- Sr2HfSe4 [Pbca]: hybrid DFT (HSE06) calculated min. direct gap 1.90 eV, calculated band gap with SOC 1.77 eV